DFT results

Formula, Space group, Method, Atomic volume [Å^3/atom]
Fe7Co, Fm-3m, EAM (force field), 12
monoclinic GaN4Sc2Y, "Cm, monoclinic", SOGGA11, 12